Within DFT-r2SCAN, Sr2GeO4 (space group I4/mmm) (calculated at 600 K) is found to have an intragranular κ_lat along the a axis (grain size 100 nm) of 4.0 W/(m·K), a b-axis lattice thermal conductivity of a single 100 nm grain of 4.0 W/(m·K) and a c-axis lattice thermal conductivity of a single 100 nm grain of 2.9 W/(m·K).